According to transition-state theory on HSE06-D3(BJ)//r2SCAN+rVV10, the reaction [C2H2N3]* + HfCp(NMe2)3 → NMe2* + [C2H2N3]Hf(C5H5)(NMe2)2 (HfCp(NMe2)3 = (cyclopentadienyl)tris(dimethylamido)hafnium) at a full inhibitor layer of 1,2,4-triazole (bound by triazole + OH* → C2H2N3* + H2O; 3.4 per nm²), less one molecule per cell, on amorphous SiO₂ film surface with an areal OH density of 4.1/nm² (surface cell area 1.45 nm², p = 10 Pa) (remark: not checked against measurements; a higher saddle may lie on the way; an unconfirmed saddle; one patch of a glass that a learned potential made; the slab has a lower form; with estimated vibrations) has a decadic logarithm of the rate coefficient in s⁻¹ for reaction out of the adsorbed state at 250 °C of 4.2.
According to transition-state theory on rev-vdW-DF2//r2SCAN+rVV10, the reaction [C5H9O2]* + MoO2Cl2 → Cl* + [C5H9O2]MoO2Cl at a full inhibitor layer of pivalic acid (bound by tBuCOOH + OH* → C5H9O2* + H2O; 3.6 per nm²), less one molecule per cell, on amorphous Al₂O₃ film surface with an areal OH density of 7.2/nm² (surface cell area 1.11 nm², p = 10 Pa) (remark: not checked against measurements; from a constrained structure, not a true saddle; one patch of a glass that a learned potential made; the products lie above the transition state; the slab has a lower form; with estimated vibrations) has a decadic logarithm of the rate coefficient in s⁻¹ for reaction out of the adsorbed state at 400 °C of -2.1.
At the transition-state theory on rev-vdW-DF2//r2SCAN+rVV10 level, the reaction Ru(EtCp)2 → Ru(EtCp)* + EtCp* (Ru(EtCp)2 = bis(ethylcyclopentadienyl)ruthenium) at a full inhibitor layer of bis(dimethylamino)dimethylsilane (bound by SiMe2(NMe2)2 → SiC6H17N2* + ½ H2; 2.0 per nm²) on pristine Mo(110) (surface cell area 1.54 nm², p = 10 Pa) (remark: not checked against measurements; from a constrained structure, not a true saddle; the inhibitors move aside, over an unknown barrier; with estimated vibrations) shows a decadic logarithm of the rate coefficient in s⁻¹ for reaction out of the adsorbed state at 250 °C of 1.4.
At the transition-state theory on rev-vdW-DF2//r2SCAN+rVV10 level, the reaction [C11H19O2]* + HfCp(NMe2)3 → NMe2* + [C11H19O2]Hf(C5H5)(NMe2)2* (HfCp(NMe2)3 = (cyclopentadienyl)tris(dimethylamido)hafnium) at a full inhibitor layer of 2,2,6,6-tetramethyl-3,5-heptanedione (enol) (bound by Hthd + OH* → C11H19O2* + H2O; 1.7 per nm²), less one molecule per cell, on amorphous HfO₂ film surface with an areal OH density of 6.7/nm² (surface cell area 1.19 nm², p = 10 Pa) (remark: not checked against measurements; from a constrained structure, not a true saddle; one patch of a glass that a learned potential made; with estimated vibrations) shows a decadic logarithm of the rate coefficient in s⁻¹ for reaction out of the adsorbed state at 250 °C of -14.0.